{"compound": "stibnite antimony trisulfide", "space_group": "Pnma, orthorhombic", "system": "B_Sb defect (3-fold site), site fraction 1/24", "method": "SevenNet-0 (machine-learned potential)", "remark": "doubtful: it includes the strain energy of another functional's geometry", "energy of substitution [eV]": 0.1}
{"compound": "chromium nickel sulfide (Cr₅NiS₈)", "space_group": "P1̄, triclinic", "system": "(1 0 0) facet, thickness t = 10.1 Å", "method": "HSE06", "remark": "not the ground state; doubtful", "E_vac − E_CBM [eV]": 5.1}
{"compound": "ScZrSi", "space_group": "P-62m", "system": "neutral Zr-on-Si antisite (next to 6 Sc and 3 Zr), 27-atom cell, from the pure elements", "method": "HSE06", "remark": "doubtful: it includes the strain energy of another functional's geometry", "formation energy E_f [eV]": 3.8}
{"compound": "Ba2Cu2TeSe2", "space_group": "P-1", "method": "LDA", "remark": "doubtful: a reported test of magnetic order or of stability may not show what is said of it", "calculated bandgap [eV]": 0.6}
{"compound": "HgZn2S3", "space_group": "P3m1", "method": "LDA", "C13 [GPa]": 58.43, "C33 [GPa]": 141.3, "C44 [GPa]": 20.47, "isotropic Poisson ratio (VRH)": 0.364, "longitudinal sound speed in the polycrystalline material [km s⁻¹]": 4.383, "transverse wave speed cT in a polycrystalline solid [km s⁻¹]": 2.027}
{"compound": "V-Mo compound V₄Mo", "system": "(0001) film, approximately 9 Å thick, {111} in cubic notation, with tantalum replacing the outermost vanadium", "method": "PBEsol", "work function [eV]": 3.4}
{"compound": "Mn₂FePtNi₄Pd₄", "space_group": "P1, triclinic", "method": "HSE12s", "density of states within about 0.4 eV of the Fermi energy [states/eV per atom]": 0.225, "electron spin polarization in an energy window around EF [%]": 3.96, "highest spin moment of any atom [μ_B]": 4.442}
{"compound": "titanium tungsten chromium nitride (TiWCr₂N₂)", "space_group": "P4mm, tetragonal", "system": "S_N defect (next to 1 Cr, 1 Ti and 4 W), site fraction 1/8", "method": "MS0", "density of states within about 0.4 eV of the Fermi energy [states/eV per atom]": 0.436}
{"compound": "Sc2SbS", "space_group": "R3m", "method": "HSE06", "density of states within about 0.4 eV of the Fermi energy [states/eV per atom]": 0.460}
{"compound": "zirconium ruthenium silicide (ZrRuSi)", "space_group": "Cc, monoclinic", "system": "neutral Ru_Zr defect (11-fold site), cell size N_atoms = 36", "method": "r2SCAN", "average outward movement of the atoms coordinating the defect site [Å]": -0.041, "maximum atomic displacement in the host lattice [Å]": 0.584}
{"compound": "1T-platinum disulfide", "system": "Nb_Pt defect, site fraction 1/9", "method": "HSE06", "remark": "doubtful: it includes the strain energy of another functional's geometry", "energy of substitution [eV]": -0.9}
{"compound": "Ti2ZnAl3", "space_group": "P63/mmc", "system": "(10-10) surface, 8.9 Å film", "method": "PBEsol", "work function [eV]": 4.2}
{"compound": "Sb₂SeTe₂", "space_group": "P1̄, triclinic", "system": "neutral V_Te defect (site 1 of 3), cell size N_atoms = 30", "method": "rev-vdW-DF2", "average outward movement of the atoms coordinating the defect site [Å]": -0.162, "maximum atomic displacement in the host lattice [Å]": 0.433}
{"compound": "Ni-Au-Ga compound Ni₂AuGa", "space_group": "Pmma, orthorhombic", "system": "(0 0 1) facet, thickness t = 12.3 Å", "method": "PBEsol", "work function [eV]": 5.0}
{"compound": "Ag-Cu-Al compound Ag₃CuAl₂", "space_group": "P4mm, tetragonal", "system": "(1 1 0) facet, thickness t = 8.6 Å", "method": "HSE06", "remark": "doubtful: it includes the strain energy of another functional's geometry", "surface energy [J/m^2]": 1.0}
{"compound": "Ba-Pt-Ga compound BaPt₂Ga₂", "space_group": "I4/mmm, tetragonal", "system": "La_Ba defect, site fraction 1/5", "method": "r2SCAN", "lattice parameter a [Å]": 4.372, "unit cell dimension c [Å]": 11.01, "average nearest-neighbor distance at the 16-coordinate dopant site [Å]": 3.441, "change in cell volume per atom [%]": -1.624}
{"compound": "Ga₂Al₂PAs₃", "space_group": "Amm2, orthorhombic", "system": "neutral V_Al defect (next to 4 As), cell size N_atoms = 32", "method": "r2SCAN", "average outward movement of the atoms coordinating the defect site [Å]": -0.173, "maximum atomic displacement in the host lattice [Å]": 0.204}
{"compound": "NbNi8", "space_group": "I4/mmm", "method": "r2SCAN", "remark": "doubtful", "bulk modulus K [GPa]": 222}
{"compound": "Mg-Hf-Ir compound MgHf₂Ir₃", "space_group": "P4/mmm, tetragonal", "system": "(1 0 1) facet, thickness t = 12.0 Å", "method": "PET-OMAD-S (machine-learned potential)", "surface energy [J/m^2]": 2.4}
{"compound": "Mg2InN", "space_group": "P63/mmc", "system": "(11-20) surface, 6.4 Å film", "method": "HSE06", "remark": "doubtful: it includes the strain energy of another functional's geometry", "surface energy [J/m^2]": 1.2}
{"compound": "FeCo2Ga", "space_group": "Fm-3m", "system": "Mn substituting for Fe, 1 in 8", "method": "PBEsol", "energy of substitution [eV]": 0.0}
{"compound": "Ca-Cu-Al compound CaCu₄Al₈", "space_group": "I4/mmm, tetragonal", "method": "PBEsol", "average volume per atom [Å³ per atom]": 15}
{"compound": "BaZn2Ga6", "space_group": "P4/mmm", "method": "r²SCAN+SOC", "remark": "doubtful", "density of states within about 0.4 eV of the Fermi energy [states/eV per atom]": 0.328}
{"compound": "Sr-Au-Cu-Sn compound Sr₂AuCu₃Sn₄", "space_group": "P4̄m2, tetragonal", "method": "r²SCAN+SOC", "density of states within about 0.4 eV of the Fermi energy [states/eV per atom]": 0.400}
{"compound": "ZrNi4Cu", "space_group": "F-43m", "method": "HSE12", "density of states within about 0.4 eV of the Fermi energy [states/eV per atom]": 0.353}
{"compound": "Cr2WMoN4", "space_group": "P-6m2", "system": "(11-20) surface, 4.2 Å film", "method": "PBEsol", "work function [eV]": 4.2}
{"compound": "Ta-W-Mo compound TaW₄Mo", "space_group": "P2₁/m, monoclinic", "system": "(0 1 0) facet, thickness t = 8.9 Å", "method": "r²SCAN+rVV10", "surface energy [J/m^2]": 3.7}
{"compound": "indium germanide (In₅Ge)", "space_group": "Cmmm, orthorhombic", "system": "(1 0 0) facet, thickness t = 10.6 Å", "method": "r2SCAN", "work function [eV]": 3.9}
{"compound": "Mn-Co-Ga compound MnCo₅Ga₄", "space_group": "P4/mmm, tetragonal", "system": "(1 1 0) facet, thickness t = 8.0 Å", "method": "PBEsol+DMFT", "calculated bandgap [eV]": 0.0}
{"compound": "lead cadmium sulfide (Pb₅CdS₆)", "space_group": "C2/m, monoclinic", "method": "r2SCAN", "lattice parameter a [Å]": 7.242, "unit-cell parameter b [Å]": 12.45, "unit cell dimension c [Å]": 7.242, "density [g/cm^3]": 7.237, "mean nearest-neighbour distance [Å]": 2.836, "conventional unit-cell parameter β [°]": 109.6}
{"compound": "tin mercury selenide (SnHg₃Se₄)", "space_group": "I4̄2m, tetragonal", "system": "(1 0 0) facet, thickness t = 15.7 Å", "method": "r2SCAN", "E_vac − E_CBM [eV]": 4.4}
{"compound": "Ti-Pt compound TiPt₇", "space_group": "I4/mmm, tetragonal", "system": "(1 0 0) facet, thickness t = 9.7 Å", "method": "LDA", "work function [eV]": 5.5}